Q: What does PBEsol+U give for MgS₃Y₂ (P-3m1, No. 164)?
A: The density of states within about 0.2 eV of the Fermi level is 0.273 states/eV per atom.

Task: estimate the r²SCAN result for C₇Ta₃V₂W₂ (R3m, No. 160).
Answer: formation energy -0.39 eV per atom

Q: What does HSE give for Na₂Se₅ (C2/m, No. 12)?
A: The volume is 25.2 Å³ per atom.

Task: estimate the r²SCAN result for V2Mn3CoSn2 (R3m).
Answer: volume 13.1 Å³ per atom

Q: What does PET-MAD-S 1.6 (machine-learned potential) give for AsCuN₂ (Fdd2, No. 43) (chemically ordered, I-4)?
A: The energy relative to the I-42d order is 0.000 meV/atom.

Q: What does optB88-vdW give for Al₃AsS₂Se (Cm, No. 8)?
A: The density of states within about 0.2 eV of the Fermi level is 0.373 states/eV per atom.

Task: estimate the mBJ+SOC result for FPoRb₃ (Pm-3m, No. 221).
Answer: hole mass (harmonic mean over directions) 0.706 m_e

Task: estimate the LDA result for BrCdCl₂Rb (P4/mmm, No. 123) (ε_[001] = +1%, uniaxial).
Answer: electron effective mass 0.19 electron masses

Q: What does GGA-PBEsol give for TiTa5Ge3 (R3) (+0.8% biaxial strain in the (0001) plane)?
A: The density of states within about 0.2 eV of the Fermi level is 0.468 states/eV per atom, the energy relative to the unstrained cell is 1.033 meV/atom and the mean in-plane stress, positive in tension is 1.266 GPa.

Task: estimate the HISS result for CoFe₅Ni₂Pd₂ (P4/mmm, No. 123) ((001) biaxial strain, ε = +1%).
Answer: computed band gap 0.00 eV

Task: estimate the OFR2 result for CuAgC4N6 (Amm2) (+2% biaxial strain in the (001) plane, other dimensions held).
Answer: computed band gap 2.38 eV

Task: estimate the GGA-PBEsol result for S₂ScSr (R-3m, No. 166) (using the CaScS₂ cell parameters).
Answer: density of states within about 0.2 eV of the Fermi level 0.373 states/eV per atom, mean Fermi velocity 5.845 10⁵ m/s, shear modulus (Hill average) 60.55 GPa, Young's modulus (Hill average) 153.8 GPa, elastic constant C11 181.2 GPa and elastic constant C12 56.13 GPa

Task: estimate the rev-vdW-DF2 result for Ni3N (P6322) (+3% biaxial strain in the (10-10) plane).
Answer: density of states within about 0.2 eV of the Fermi level 0.627 states/eV per atom

Q: What does HSE give for GeSeU (I4/mmm, No. 139) (ε_[001] = +1%, uniaxial)?
A: The computed band gap is 0.00 eV.

Q: What does r²SCAN give for FeLi₂Ni₉ (P4/mmm, No. 123) (using the FeNi₉Cu₂ cell parameters)?
A: The mean distance to the nearest neighbour is 2.469 Å and the mean distance from the Li site to its 12 nearest neighbours is 2.480 Å.

Q: What does GGA-PBEsol give for HgLi₈ (I4/mmm, No. 139) (remark: doubtful: the k-mesh, or the interpolation on it, may be too coarse)?
A: The density of states within about 0.2 eV of the Fermi level is 0.410 states/eV per atom.